[a collision-limit estimate on PBE0-D3(BJ)] gas-phase reaction Zr(NH2)(OMe)3 → Zr(NH2)(OMe)2 + OMe (remark: not checked against measurements): log10 of an upper bound on the high-pressure rate constant in s⁻¹ (200 °C) = -30.1, log10 of an upper bound on the high-pressure rate constant in s⁻¹ (300 °C) = -21.5, log10 of an upper bound on the high-pressure rate constant in s⁻¹ (400 °C) = -15.4
[a collision-limit estimate on r2SCAN-D4//PBE0-D3(BJ)] gas-phase reaction NbF5(PMe3) → NbF5 + PMe3 (remark: not checked against measurements): log10 of an upper bound on the high-pressure rate constant in s⁻¹ (200 °C) = 5.3, log10 of an upper bound on the high-pressure rate constant in s⁻¹ (300 °C) = 7.4, log10 of an upper bound on the high-pressure rate constant in s⁻¹ (400 °C) = 8.8
[a collision-limit estimate on ωB97M(2)//PBE0-D3(BJ)] gas-phase reaction SiCl3(OiPr) → SiCl3 + OiPr (remark: not checked against measurements): log10 of an upper bound on the high-pressure rate constant in s⁻¹ (200 °C) = -35.9, log10 of an upper bound on the high-pressure rate constant in s⁻¹ (300 °C) = -26.2, log10 of an upper bound on the high-pressure rate constant in s⁻¹ (400 °C) = -19.3
[a collision-limit estimate on PBE0-D3(BJ)] the gas-phase reaction La(nacnac)3 → La(nacnac)2 + nacnac, nacnac: N,N'-dimethyl-2,4-pentanediiminato (remark: not checked against measurements; the functionals disagree widely): log10 of an upper bound on the high-pressure rate constant in s⁻¹ (200 °C) = -24.4, log10 of an upper bound on the high-pressure rate constant in s⁻¹ (300 °C) = -16.5, log10 of an upper bound on the high-pressure rate constant in s⁻¹ (400 °C) = -10.9
[a collision-limit estimate on ωB97M-V//PBE0-D3(BJ)] gas-phase reaction TaFCl4 → TaCl4 + F (remark: not checked against measurements): log10 of an upper bound on the high-pressure rate constant in s⁻¹ (200 °C) = -38.5, log10 of an upper bound on the high-pressure rate constant in s⁻¹ (300 °C) = -28.8, log10 of an upper bound on the high-pressure rate constant in s⁻¹ (400 °C) = -21.9
[a collision-limit estimate on CCSD(T)//PBE0-D3(BJ)] gas-phase reaction InMe3(NH3) → InMe3 + NH3 (remark: not checked against measurements): log10 of an upper bound on the high-pressure rate constant in s⁻¹ (200 °C) = 10.1, log10 of an upper bound on the high-pressure rate constant in s⁻¹ (300 °C) = 11.2, log10 of an upper bound on the high-pressure rate constant in s⁻¹ (400 °C) = 12.0
[a collision-limit estimate on ωB97M(2)//PBE0-D3(BJ)] gas-phase reaction Mo(NEt2)5 → Mo(NEt2)4 + NEt2 (remark: not checked against measurements): log10 of an upper bound on the high-pressure rate constant in s⁻¹ (200 °C) = 9.8, log10 of an upper bound on the high-pressure rate constant in s⁻¹ (300 °C) = 11.5, log10 of an upper bound on the high-pressure rate constant in s⁻¹ (400 °C) = 12.7
[a collision-limit estimate on CCSD(T)//PBE0-D3(BJ)] gas-phase reaction InMe3(SMe2) → InMe3 + Me2S (remark: not checked against measurements): log10 of an upper bound on the high-pressure rate constant in s⁻¹ (200 °C) = 11.5, log10 of an upper bound on the high-pressure rate constant in s⁻¹ (300 °C) = 12.6
[a collision-limit estimate on CCSD(T)//PBE0-D3(BJ)] gas-phase reaction Sb(OH)3 → Sb(OH)2 + OH (remark: not checked against measurements): log10 of an upper bound on the high-pressure rate constant in s⁻¹ (200 °C) = -23.6, log10 of an upper bound on the high-pressure rate constant in s⁻¹ (300 °C) = -16.4, log10 of an upper bound on the high-pressure rate constant in s⁻¹ (400 °C) = -11.3
[a collision-limit estimate on ωB97M-V//PBE0-D3(BJ)] gas-phase reaction GeCl2(OH2) → GeCl2 + H2O (remark: not checked against measurements): log10 of an upper bound on the high-pressure rate constant in s⁻¹ (200 °C) = 10.8, log10 of an upper bound on the high-pressure rate constant in s⁻¹ (300 °C) = 11.8, log10 of an upper bound on the high-pressure rate constant in s⁻¹ (400 °C) = 12.5
[a collision-limit estimate on PBE0-D3(BJ)] gas-phase reaction MgBr → Mg + Br (remark: not checked against measurements): log10 of an upper bound on the high-pressure rate constant in s⁻¹ (200 °C) = -15.4, log10 of an upper bound on the high-pressure rate constant in s⁻¹ (300 °C) = -10.3, log10 of an upper bound on the high-pressure rate constant in s⁻¹ (400 °C) = -6.7
[a collision-limit estimate on r2SCAN-D4//PBE0-D3(BJ)] gas-phase reaction ZnCl(O2CH) → ZnCl + O2CH (remark: not checked against measurements): log10 of an upper bound on the high-pressure rate constant in s⁻¹ (200 °C) = -24.2, log10 of an upper bound on the high-pressure rate constant in s⁻¹ (300 °C) = -16.8, log10 of an upper bound on the high-pressure rate constant in s⁻¹ (400 °C) = -11.5
[a collision-limit estimate on CCSD(T)//PBE0-D3(BJ)] gas-phase reaction TiF4 → TiF3 + F (remark: not checked against measurements): log10 of an upper bound on the high-pressure rate constant in s⁻¹ (200 °C) = -43.0, log10 of an upper bound on the high-pressure rate constant in s⁻¹ (300 °C) = -32.4, log10 of an upper bound on the high-pressure rate constant in s⁻¹ (400 °C) = -25.0
[a collision-limit estimate on r2SCAN-D4//PBE0-D3(BJ)] gas-phase reaction PCl2(OtBu) → PCl2 + OtBu (remark: not checked against measurements): log10 of an upper bound on the high-pressure rate constant in s⁻¹ (200 °C) = -17.0, log10 of an upper bound on the high-pressure rate constant in s⁻¹ (300 °C) = -10.6, log10 of an upper bound on the high-pressure rate constant in s⁻¹ (400 °C) = -6.1
[a collision-limit estimate on r2SCAN-D4//PBE0-D3(BJ)] gas-phase reaction LiBr → Li + Br (remark: not checked against measurements): log10 of an upper bound on the high-pressure rate constant in s⁻¹ (200 °C) = -30.0, log10 of an upper bound on the high-pressure rate constant in s⁻¹ (300 °C) = -22.2, log10 of an upper bound on the high-pressure rate constant in s⁻¹ (400 °C) = -16.7
[a collision-limit estimate on ωB97M-V//PBE0-D3(BJ)] gas-phase reaction TiCl2(OiPr)2 → TiCl(OiPr)2 + Cl (remark: not checked against measurements): log10 of an upper bound on the high-pressure rate constant in s⁻¹ (200 °C) = -25.8, log10 of an upper bound on the high-pressure rate constant in s⁻¹ (300 °C) = -18.2, log10 of an upper bound on the high-pressure rate constant in s⁻¹ (400 °C) = -12.9
[a collision-limit estimate on ωB97M(2)//PBE0-D3(BJ)] gas-phase reaction Hf(NH2)3(NMe2) → Hf(NH2)3 + NMe2 (remark: not checked against measurements; a structure keeps a stray imaginary mode): log10 of an upper bound on the high-pressure rate constant in s⁻¹ (200 °C) = -24.3, log10 of an upper bound on the high-pressure rate constant in s⁻¹ (300 °C) = -16.7, log10 of an upper bound on the high-pressure rate constant in s⁻¹ (400 °C) = -11.4
[a collision-limit estimate on CCSD(T)//PBE0-D3(BJ)] gas-phase reaction Ir(thd)(CO)2 → Ir(CO)2 + thd, thd: 2,2,6,6-tetramethyl-3,5-heptanedionato (remark: not checked against measurements; spin-orbit coupling is treated only roughly): log10 of an upper bound on the high-pressure rate constant in s⁻¹ (200 °C) = -28.8, log10 of an upper bound on the high-pressure rate constant in s⁻¹ (300 °C) = -20.0, log10 of an upper bound on the high-pressure rate constant in s⁻¹ (400 °C) = -13.9
[a collision-limit estimate on ωB97M-V//PBE0-D3(BJ)] gas-phase reaction Ti(C5Me5)(OtBu)3 → Ti(C5Me5)(OtBu)2 + OtBu (remark: not checked against measurements): log10 of an upper bound on the high-pressure rate constant in s⁻¹ (200 °C) = -17.7, log10 of an upper bound on the high-pressure rate constant in s⁻¹ (300 °C) = -11.0, log10 of an upper bound on the high-pressure rate constant in s⁻¹ (400 °C) = -6.2
[a collision-limit estimate on CCSD(T)//PBE0-D3(BJ)] gas-phase reaction ReF4 → ReF3 + F (remark: not checked against measurements): log10 of an upper bound on the high-pressure rate constant in s⁻¹ (200 °C) = -32.4, log10 of an upper bound on the high-pressure rate constant in s⁻¹ (300 °C) = -23.8, log10 of an upper bound on the high-pressure rate constant in s⁻¹ (400 °C) = -17.8
[a collision-limit estimate on ωB97M(2)//PBE0-D3(BJ)] the gas-phase reaction La(NMe2)3 → La(NMe2)2 + NMe2 (remark: not checked against measurements): log10 of an upper bound on the high-pressure rate constant in s⁻¹ (200 °C) = -16.4, log10 of an upper bound on the high-pressure rate constant in s⁻¹ (300 °C) = -10.1, log10 of an upper bound on the high-pressure rate constant in s⁻¹ (400 °C) = -5.7
[a collision-limit estimate on PBE0-D3(BJ)] gas-phase reaction MnCp(CO)2(NCMe) → MnCp(CO)(NCMe) + CO, NCMe: acetonitrile (remark: not checked against measurements): log10 of an upper bound on the high-pressure rate constant in s⁻¹ (200 °C) = 2.1, log10 of an upper bound on the high-pressure rate constant in s⁻¹ (300 °C) = 5.2, log10 of an upper bound on the high-pressure rate constant in s⁻¹ (400 °C) = 7.3
[a collision-limit estimate on CCSD(T)//PBE0-D3(BJ)] gas-phase reaction NbFCl4 → NbCl4 + F (remark: not checked against measurements): log10 of an upper bound on the high-pressure rate constant in s⁻¹ (200 °C) = -30.5, log10 of an upper bound on the high-pressure rate constant in s⁻¹ (300 °C) = -22.2, log10 of an upper bound on the high-pressure rate constant in s⁻¹ (400 °C) = -16.3
[a collision-limit estimate on ωB97M-V//PBE0-D3(BJ)] gas-phase reaction PI3 → PI2 + I (remark: not checked against measurements): log10 of an upper bound on the high-pressure rate constant in s⁻¹ (200 °C) = -2.0, log10 of an upper bound on the high-pressure rate constant in s⁻¹ (300 °C) = 1.3, log10 of an upper bound on the high-pressure rate constant in s⁻¹ (400 °C) = 3.6